Simulation summary

[DFT-r2SCAN] MgSiF6 (P42nm): atomic volume = 10.9 Å³/atom
[DFT-r2SCAN] MgZnS2 (P63mc): atomic volume = 19.3 Å³/atom
[DFT-HSE06] RbAg2SbS4 (I-42m): calculated min. direct gap = 2.35 eV
[r2SCAN+U] Eu2NBr (P-3m1): valence energy difference E(3+) − E(2+) = 0.87 eV per ion, (V_divalent − V_trivalent)/V_divalent = 9.0 %